Computed values

DFT (PBEsol) run on RuCuAl2 (space group P4/mmm), (110) surface, 8.6 Å film finished: mean nearest-neighbour (NN) spacing = 2.533 Å, z_max − z_min of the slab's atomic positions = 6.539 Å, minimum atomic pair distance r_min = 2.482 Å
DFT (PBE) run on (110) cubic In surface (space group Im-3m, no. 229), 5.4 Å slab finished: mean nearest-neighbour (NN) spacing = 3.286 Å, z_max − z_min of the slab's atomic positions = 2.766 Å, minimum atomic pair distance r_min = 3.286 Å
DFT (PBEsol) run on (100) monoclinic ordered Ta0.5Nb0.5 surface (space group P21/m, no. 11), 8.4 Å slab finished: mean nearest-neighbour (NN) spacing = 2.694 Å, z_max − z_min of the slab's atomic positions = 7.033 Å, minimum atomic pair distance r_min = 2.603 Å
DFT (PBE) run on (010) monoclinic KSb surface (space group P21/c, no. 14), 17.7 Å slab finished: mean nearest-neighbour (NN) spacing = 3.214 Å, z_max − z_min of the slab's atomic positions = 16.37 Å, minimum atomic pair distance r_min = 2.771 Å
DFT (r2SCAN) run on (100) orthorhombic In2NAs surface (space group Pmn21, no. 31), 5.8 Å slab finished: mean nearest-neighbour (NN) spacing = 2.234 Å, z_max − z_min of the slab's atomic positions = 4.838 Å, minimum atomic pair distance r_min = 2.071 Å
DFT (PBEsol) run on (001) monoclinic PdNi surface (space group C2/m, no. 12), 13.0 Å slab finished: mean nearest-neighbour (NN) spacing = 2.502 Å, z_max − z_min of the slab's atomic positions = 11.50 Å, minimum atomic pair distance r_min = 2.453 Å
DFT (PBE) run on (100) tetragonal ordered Ga0.2Al0.8P surface (space group I-4m2, no. 119), 3.9 Å slab finished: mean nearest-neighbour (NN) spacing = 2.301 Å, z_max − z_min of the slab's atomic positions = 2.537 Å, minimum atomic pair distance r_min = 2.298 Å
DFT (PBEsol) run on PbCl2 (space group Fm-3m), (110) surface, 4.9 Å film finished: mean nearest-neighbour (NN) spacing = 2.716 Å, z_max − z_min of the slab's atomic positions = 2.614 Å, minimum atomic pair distance r_min = 2.716 Å
PBE+D3(BJ) run on monoclinic Bi2InSbTe6 (space group Pm, no. 6), 2D slab, 2-layer finished: mean nearest-neighbour (NN) spacing = 3.022 Å, out-of-plane distance between the outermost atoms = 17.48 Å, mean interlayer distance = 10.04 Å
DFT (r2SCAN) run on scheelite-type YVO4 (space group I41/a), (001) surface, 11.1 Å film finished: mean nearest-neighbour (NN) spacing = 1.817 Å, z_max − z_min of the slab's atomic positions = 10.18 Å, minimum atomic pair distance r_min = 1.697 Å
DFT (PBEsol) run on (11-20) rhombohedral CuTaO3 surface (space group R-3c, no. 167), 10.3 Å slab finished: mean nearest-neighbour (NN) spacing = 1.892 Å, z_max − z_min of the slab's atomic positions = 10.31 Å, minimum atomic pair distance r_min = 1.792 Å
DFT (PBEsol) run on WGe2 (space group I4/mmm), (001) surface, 4.1 Å film finished: mean nearest-neighbour (NN) spacing = 2.644 Å, z_max − z_min of the slab's atomic positions = 2.626 Å, minimum atomic pair distance r_min = 2.626 Å